Formula	Symmetry	Method	Result
CaPdP	P63/mmc	r²SCAN	second-highest principal plasma energy divided by the highest 1
GaAsO3	P6_3mc	r²SCAN	E_f -1.6 eV atom⁻¹
beta-PbTeO3	-	G0W0 with spin-orbit coupling	calculated bandgap 4.0 eV
ZrNi3B2	P6/mmm	r²SCAN	net magnetic moment μ 0.3 μ_B/atom